DFT results

PBEsol predicts that Cu(111)-supported Pd4 cluster (lowest form found, unreacted with the surface) (remark: the same calculation in r2SCAN+rVV10 missed its lab check; a larger cell may hold a lower, longer shape) has an average adatom–adatom binding energy per atom of the cluster, isolated-adatom reference (positive = attractive) of 0.41 eV, a ΔE for detaching one adatom to infinite separation on the surface of 0.65 eV, a per-atom energy with the bulk metal as zero of 0.56 eV, an average energy per atom needed to remove all atoms of the cluster from the surface to vacuum as free atoms of 3.88 eV and an E_frag (2 + 2 atoms, fragments adsorbed) of 0.84 eV. r²SCAN predicts that the Hᵢ–Oᵢ pair in indium gallium zinc oxide [P2/m] (with its cations ordered, in its lowest form at each charge) (remark: not checked against measurements) has a relaxation volume (charge state -1, electron reservoir at the VBM) of 12.4 Å³, a relaxation volume for q = -1, EF at the CBM of 9.3 Å³, a slope of defect formation energy vs. (001) biaxial tensile strain, charge state -1, Fermi level at VBM of -252 meV/% and a strain coefficient of the formation energy for uniaxial stress along [100], tension positive, charge state q = -1, EF = VBM of -64 meV/%. r²SCAN predicts that an O atom (bonded to 3 In; to 4 In and 1 Ga without the defect; 3.53 Å from the defect) at an O vacancy holding two H (charge +2; as one H on metal and a hydroxyl; the missing O was bonded to 1 In and 2 Ga; nearest metals Ga at 1.8 Å, Ga at 1.9 Å, In at 2.4 Å, Ga at 3.4 Å and In at 3.8 Å) in amorphous In-Ga mixed oxide with a molar In-to-Ga ratio of 1:1 (remark: such values missed their lab check; a learned potential made the glass) has a ¹⁷O QCC (C_Q) of 5.42 MHz and a η (EFG) of 0.76. r2SCAN on r2SCAN+rVV10 geometries gives an O atom (in C2F3O2, which has no bond to the surface; bonded to C; accepting an H bond from N; one of 2 alike) of reacted CF3COOH (split into C2F3O2 (with no bond to the surface) and H (on N)) on β-Si3N4(0001) with 6.0 NH2 and 6.0 NH per nm² (coverage 0.67 per nm²) (remark: other products may be lower) a ground-state q_Bader(O) of -1.22 e, an O Bader charge (core-hole state, incl. hole charge) of -0.69 e, a change in adsorbate Bader electron population from the ground state to the core-hole state (overestimates electron transfer) of 0.14 and a peak-to-peak variation of the initial-state oxygen 1s shift among like atoms of 0.19 eV. PBEsol on HSE06 geometries gives the Niᵢ defect in monoclinic hafnium(IV) oxide (charge +1, spin 1/2, about Ci symmetry, nucleus: Hf with 7 O at 2.08 to 2.24 Å and 1 Ni at 2.48 Å, 2.48 Å from the atom with the most spin, mean of 2 alike) a site spin magnetisation (Voronoi-cell integration) of -0.011 electrons. r2SCAN+rVV10 predicts that a C atom (in C6H19HfN4; bonded to 2 H, N and C; one of 2 alike) of the adsorbed product of the step O-Hf(NEtMe)3* + N2H4 → O-Hf(NEtMe)2(NHNH2)* + HNEtMe (earlier: Hf(NEtMe)4 binds at O-H and loses NEtMe as HNEtMe) on α-cristobalite SiO2(101) with 4.9 single silanols per nm² (coverage 0.61 per nm²) (remark: the product may have lower forms) has a smallest bonded C–H distance of 1.09 Å, a maximum bond distance r_max(C–H) of 1.10 Å, a bond distance R(C–N) of 1.46 Å, a C–C bond length of 1.53 Å and a z − z(top heavy atom of the adsorbate-free surface) of 2.1 Å. r2SCAN on r2SCAN+rVV10 geometries predicts that a Ru atom (bonded to 7 C, and to W of the surface) of intact adsorbed tricarbonyl(2,3-dimethylbutadiene)ruthenium on bare W(110) (coverage 0.88 per nm²) (remark: at best metastable, as a reacted form is lower) has a ground-state q_Bader(Ru) of 0.61 e, a Ru Bader charge (core-hole state, incl. hole charge) of 0.22 e and a change in adsorbate Bader electron population from the ground state to the core-hole state (overestimates electron transfer) of 0.95. HISS predicts that O vacancy near the amorphous HfO₂/amorphous InGaZnO₄ interface (2.0 Å into the amorphous InGaZnO4 from interface 2, total charge 0, reaction: the O vacancy + H2 → 2 H on its cations) (remark: one path at one site in one model; not checked against measurements) has an energy barrier from the initial state to the transition state of 0.99 eV, a barrier height for the reverse reaction of 1.29 eV and an energy of the final state relative to the initial state of -0.30 eV. optB88-vdW//r2SCAN+rVV10 gives acetylacetone (enol) adsorbed on NH₂/NH₃-terminated AlN(0001), with NH₂ on 3/4 and NH₃ on 1/4 of the topmost Al atoms (1.00 nm² cell) (remark: not checked against measurements; the polar slab has an unscreened field) an energy of molecular adsorption, with negative values meaning bound of -0.71 eV. r2SCAN on HSE06 geometries predicts that the As_Si–v_Si pair in diamond cubic elemental silicon [Fd3̄m] (charge 0, spin 1/2, about Cs symmetry, nucleus: Si with 4 Si at 2.35 to 2.36 Å, 3.83 Å from the atom with the most spin, mean of 2 alike) (remark: the isotropic part lacks core polarization) has an A_iso(²⁹Si) of -31.1 MHz and an anisotropic HF interaction constant b for ²⁹Si (defined by A∥ = a + 2b) of -4.81 MHz. r²SCAN gives an O atom (of a hydroxyl; neighbours Ga at 1.88 Å (which has 4 O), In at 2.15 Å (4 O); H at 0.966 Å; 0.97 Å from the defect) at interstitial H (charge -1; as a hydroxyl; nearest metals Ga at 2.4 Å, In at 2.6 Å, Zn at 2.9 Å, Ga at 3.1 Å and Ga at 3.3 Å) in amorphous InGaZnO_x (In/Ga/Zn molar ratio 1/1/2) (remark: such values missed their lab check; a learned potential made the glass; metals trap two of the electrons, and in HSE06 such forms are almost never as stable as charge +1; includes a lasting rearrangement of the glass) a ¹⁷O QCC (C_Q) of -7.00 MHz and a η (EFG) of 0.75. r²SCAN gives the Hᵢ–Nᵢ pair in 4H-carborundum (4H polytype, charge 0, on the C site with 4 Si at 1.88 to 1.90 Å, atom: C with 1 H at 1.09 Å, 1 N at 1.41 Å and 2 Si at 1.81 Å, 1.1 Å from the defect) a C Bader charge q (ground state) of -0.90 e and a Δq_Bader(C) relative to the pristine bulk of 1.83 e. r2SCAN+rVV10 gives rock salt Al0.75Sc0.25N with Gd on 12.5% of the cation sites (stress-free, one quasi-random Al30Sc12Gd6N48 cell) a Q_Bader(Al), mean of 2.51 e, a Q_Bader(Sc), mean of 1.89 e, a Q_Bader(Gd), mean of 1.87 e and a Q_Bader(N), mean of -2.27 e. scalar-relativistic r2SCAN predicts that a two-atom system of uncharged Li and N in free space (lowest electronic state found) has an energy of the HOMO with the atoms 0.6 Å apart of -9.16 eV, an energy of the HOMO with the atoms 0.7 Å apart of -8.39 eV, an energy of the HOMO with the atoms 0.8 Å apart of -7.66 eV, an energy of the HOMO with the atoms 0.9 Å apart of -7.03 eV, an energy of the HOMO with the atoms 1 Å apart of -6.53 eV and an energy of the HOMO with the atoms 1.1 Å apart of -5.04 eV. ωB97M-V//ωB97X-D3(BJ) predicts that gaseous GeH3(NMe2) (name: (dimethylamino)germane) has an E(cation, optimized) − E(cation, neutral geometry) of -0.59 eV. r²SCAN gives a freestanding NW (wire axis ∥ [111], D = 0.85 nm) of nickel monoaluminide [Pm3̄m] (24 atoms per repeat, as Al12Ni12, 300 K, current along the wire, by projection on atomic spheres) a ballistic conductance projected onto the under-coordinated atoms, normalised to the total of 75.0 %.